First-principles data

formula; case; functional; remark; result
Zr₂Al₂O₇ in the amorphous state; reaction Zr-O + H2O → Zr-OH + H-O of one molecule with one Zr-O bond, molecular precursor state for attack at Zr bonded to 6 O, leaving O bonded to 3 Zr at 104° and 133° to the target bond, a single 2.18 Å bond selected for low TS energy; r2SCAN+rVV10; "a learned potential made the glass; other bonds change too"; "Bader charge on Zr at the site of attack 2.66 e; leaving O Bader charge -1.34 e; Bader charge of the molecule-derived O -1.43 e; q_Bader(transferred H) 0.65 e"
ZrO₂ in the amorphous state; reaction Zr-O + NH3 → Zr-NH2 + H-O of one molecule with one Zr-O bond, at one 2.02 Å bond picked for a low transition state, with the attacked Zr bonded to 6 O, and the leaving O to 3 Zr at angles of 130° and 132° to the bond, before the molecule comes; r2SCAN+rVV10; a learned potential made the glass; "Bader charge on Zr at the site of attack 2.64 e; leaving O Bader charge -1.32 e"